Computed values

When a neutral C monovacancy (V$_{C}$) (next to 4 Si) in WSi$_{2}$C$_{3}$ [P3m1, No. 156] (periodic cell with 24 atoms) is calculated with TM, the N(E) within ~0.4 eV of E$_{F}$ is 0.336 states/eV per atom.

When Mn at the vanadium position (Mn$_{V}$) (site 2 of 3) in CrV$_{5}$ [Cmmm, No. 65] (20% Mn-doped) is calculated with hybrid DFT (HSE06), the N(E) within ~0.4 eV of E$_{F}$ is 0.639 states/eV per atom.

When the delta-Al$_{3}$Pd$_{2}$(10$\bar{1}$0) surface (18.2 Å thick) is calculated with hybrid DFT (HSE06) (remark: doubtful: it includes the strain energy of another functional's geometry), the surface energy γ is 1.9 J m-2.

When Ni$_{4}$PtPdB$_{2}$ [Amm2, No. 38] is calculated with hybrid DFT (HSE06) (remark: doubtful: it relaxed to a cell whose proportions differ from the given one's by over 8%), the atomic volume is 10 Å³/atom.

We ran DFT (r2SCAN) on Se substituting for S in a sheet of CoTeS (1 in 12) and found that its calculated energy of the lowest unoccupied state relative to the highest occupied state is 0.000 eV.

We ran r2SCAN+D3(BJ) on As at the Se position (As$_{Se}$) (site 1 of 2) in Cd$_{7}$MgSe$_{3}$Te$_{5}$ [Cm, No. 8] (sublattice concentration 1/6) and found that its energy of substitution is 2.1 eV.

We ran AM05 on the (11$\bar{2}$0) face of barium metastannate (BaSnO$_{3}$) [R$\bar{3}$, No. 148] (5.7 Å thick) and found that its conduction band minimum below the vacuum level is 2.3 eV. Measurements on BaSnO3 (Pm-3m) find an electron affinity of 3.91 eV.

When the GaRh$_{2}$BaAs(100) surface [I4mm, No. 107] (4.2 Å thick) is calculated with DFT (LDA), the workfunction is 4.4 eV.